According to phonons at Γ and the response to a field (r2SCAN+rVV10), TlNaTe [P4/nmm] has a relative permittivity ε<sub>r</sub> (static, AMSET input) of 20.3 and an effective energy of the polar optical phonons of 12 meV.
According to phonons at Γ and the response to a field (r2SCAN), GaZnAgS<sub>3</sub> [Cc] (temperature: 300, bands: hse06, carriers: holes, doping: 19) has a relative permittivity ε<sub>r</sub> (static, AMSET input) of 9.1 and an effective energy of the polar optical phonons of 37 meV.
According to phonons at Γ and the response to a field (r2SCAN+D4), GeTe [Pnma] has a relative permittivity ε<sub>r</sub> (static, AMSET input) of 21.2 and an effective energy of the polar optical phonons of 20 meV.
At the phonons at Γ and the response to a field (r2SCAN+rVV10) level, Sn<sub>2</sub>SeS [Pmc2<sub>1</sub>] shows a relative permittivity ε<sub>r</sub> (static, AMSET input) of 30.0 and an effective energy of the polar optical phonons of 25 meV.
According to phonons at Γ and the response to a field (r2SCAN+rVV10), CIPS (InCuP<sub>2</sub>S<sub>6</sub>) has a relative permittivity ε<sub>r</sub> (static, AMSET input) of 9.8 and an effective energy of the polar optical phonons of 21 meV.
At the phonons at Γ and the response to a field (r2SCAN+rVV10) level, Mg3ZnS4 [Pmn21] (temperature: 900, bands: hse06, carriers: electrons, doping: 19) shows a relative permittivity ε<sub>r</sub> (static, AMSET input) of 6.8 and an effective energy of the polar optical phonons of 50 meV.
At the phonons at Γ and the response to a field (r2SCAN) level, anti-K2NiF4-type Bi<sub>2</sub>Ca<sub>4</sub>O shows a relative permittivity ε<sub>r</sub> (static, AMSET input) of 32.3 and an effective energy of the polar optical phonons of 25 meV.
At the phonons at Γ and the response to a field (r2SCAN) level, stannite GaZn<sub>2</sub>CuS<sub>4</sub> shows a relative permittivity ε<sub>r</sub> (static, AMSET input) of 9.0 and an effective energy of the polar optical phonons of 40 meV.